Within r2SCAN meta-GGA, Mg8V5O16 in P-1 is found to have a bulk modulus of 151 GPa.
Zn4Cr3P8O28Se in P1 was studied in r2SCAN+U, where its bulk modulus equals 62 GPa.
Within r2SCAN meta-GGA, Y2Co15Ga2 in R-3m is found to have a bulk modulus of 161 GPa.
Hg5Te4Se in R3m was studied in r2SCAN+rVV10, where its bulk modulus equals 45 GPa.
Within r2SCAN meta-GGA, tetragonal Ag1 Al5 Sc1 in P4/mmm is found to have a bulk modulus of 90 GPa.
hexagonal Ca3 Ge4 in P6_3/m was studied in r2SCAN meta-GGA, where its bulk modulus equals 53 GPa.
orthorhombic Ag1 Se1 Y2 in Cmcm was studied in r2SCAN meta-GGA, where its bulk modulus equals 76 GPa.
hexagonal Rh2 Sn3 in P6_3/mmc was studied in r2SCAN meta-GGA, where its bulk modulus equals 126 GPa.
Within r2SCAN meta-GGA, monoclinic O11 Sr1 Zr5 in P2_1/c is found to have a bulk modulus of 99 GPa.
beta-Ta2H in C222 was studied in r2SCAN meta-GGA, where its bulk modulus equals 214 GPa.
Within r2SCAN+rVV10, Y3ScO in Pm-3m is found to have a bulk modulus of 67 GPa.
Within r2SCAN meta-GGA, monoclinic Mg2 O8 Zr3 in C2/m is found to have a bulk modulus of 126 GPa.
antiperovskite Y3InC was studied in r2SCAN+rVV10, where its bulk modulus equals 85 GPa.
orthorhombic MnNiSi was studied in r2SCAN meta-GGA, where its bulk modulus equals 157 GPa.
Within DFT (PBEsol), Hf4AuC2N in R-3m is found to have a bulk modulus of 212 GPa.
hexagonal C1 Ca1 Ni4 in P6/mmm was studied in r2SCAN meta-GGA, where its bulk modulus equals 148 GPa.